{"compound": "In₃AgP₂Te₂", "space_group": "P4̄m2", "system": "(001) facet", "method": "r2SCAN+rVV10", "surface energy [J/m2]": 0.34}
{"compound": "Y₅KS₈", "space_group": "C2/m", "system": "(201) facet", "method": "DFT (r2SCAN)", "surface energy [J/m2]": 0.48}
{"compound": "PbNi₆Y₁₂", "space_group": "Im3̄", "system": "(110) facet, different surface termination, without spin polarization", "method": "DFT (PBEsol)", "surface energy [J/m2]": 1.21}
{"compound": "Al₂ZnO₄ spinel", "system": "(100) facet", "method": "DFT (r2SCAN)", "surface energy [J/m2]": 1.71}
{"compound": "PtBaAs₂", "space_group": "Cmcm", "system": "(010) facet", "method": "r2SCAN+rVV10", "surface energy [J/m2]": 0.81}
{"compound": "FeSb₂O₆", "space_group": "P4₂/mnm", "system": "(112) facet", "method": "DFT (r2SCAN)", "surface energy [J/m2]": 0.92}
{"compound": "MnCu₂GeS₄", "space_group": "Pmn2₁", "system": "(110) facet", "method": "DFT (r2SCAN)", "surface energy [J/m2]": 0.37}
{"compound": "In₂CdSc", "space_group": "P4/mmm", "system": "(110) facet", "method": "r2SCAN+rVV10", "surface energy [J/m2]": 1.27}